At the r2SCAN+rVV10 level, the reaction O-H* + Ru(tmm)(CO)3 → O-Ru(CO)3(tmm·H)* (Ru(tmm)(CO)3 = tricarbonyl(trimethylenemethane)ruthenium) at a full inhibitor layer of acetylacetone (enol) (bound by Hacac + OH* → C5H7O2* + H2O; 2.5 per nm²) on amorphous-like RuO<sub>2</sub> layer on Ru(0001) with 3.8 surface OH per nm² (modelling Ru's native oxide) (slab cell with a surface area of 1.57 nm²) (remark: one patch of a glass that a learned potential made) shows a Bader charge on the reacting H atom in the transition state of 0.40 e, a Bader charge on the reacting Ru atom in the transition state of 1.03 e and a Bader charge on the reacting C atom in the transition state of -0.32 e.

At the transition-state theory on r2SCAN+rVV10 level, (1-ethyl-1,4-cyclohexadiene)(ethylbenzene)ruthenium adsorbed on a full inhibitor layer of butanethiol (bound by BuSH → C4H9S* + ½ H2; 6.1 per nm²) on bare Cu(111) (1.48 nm² cell, gas at 10 Pa) (remark: not checked against measurements; with estimated vibrations) shows a log10 of the equilibrium fractional coverage by the intact molecule at 250 °C, ignoring reactions of -10.4.

At the HSE06-D3(BJ)//r2SCAN+rVV10 level, the reaction Mo(C6H6)2 → C12H11Mo* + H* (by C-H scission) on OH-covered wurtzite CoO(0001) (5.7 bridging OH/nm²) as a model for the native oxide on Co (slab cell with a surface area of 1.40 nm²) (remark: r2SCAN+rVV10 missed its lab check on barriers; a lower path may exist) shows an activation barrier from the adsorbed state of 2.26 eV.

At the transition-state theory on r2SCAN+rVV10 level, dicarbonyl(methylcyclopentadienyl)(nitrosyl)molybdenum adsorbed on a full inhibitor layer of butanethiol (bound by BuSH → C4H9S* + ½ H2; 6.1 per nm²), less one molecule per cell, on bare W(110) (1.48 nm² cell, gas at 10 Pa) (remark: not checked against measurements; it binds more strongly between the inhibitors; the reference layer relaxed to a lower form; with estimated vibrations) shows a log10 of the equilibrium fractional coverage by the intact molecule at 250 °C, ignoring reactions of -8.6.